W [Im-3m] by LDA => density of states within about 0.4 eV of the Fermi level 0.506 states/eV per atom